1. Hf-doped Σ9 (114)[1-10] symmetric tilt grain boundary in bcc Mo, most stable site, one solute atom per 0.84 nm²: DFT-r2SCAN distance from the Hf solute to the nearest Mo atom 2.80 Å, Bader charge of the Hf solute 1.45 e, V_Voronoi of the Hf solute 20.1 Å3